DFT results

With r2SCAN, we obtain for the point defect La(Ga) in gallium mononitride (neutral) a d_La–N (3 nearest N) of 2.29 Å, a La–N stretching force constant for the 3 nearest N neighbors of 8.7 eV/Å², an interatomic distance r(La–N) to the 4th closest N atom of 2.31 Å and a bond-stretching force constant k between La and its 4th closest N atom of 7.8 eV/Å².